Compound	Case	Theory	Remark	Lowest segregation energy, referenced to a substitutional site in bulk Mo (negative values favour segregation) [eV]
Mn solute at the Σ9(221)[11̄0] STGB in bcc Mo	0.89 nm² per solute atom	r²SCAN	this method missed its lab check	-0.90